Simulation summary

Crystal, Space group, Theory, Electronic permittivity by r2SCAN
monoclinic LiScBr₄, P2/c, r²SCAN, 3.86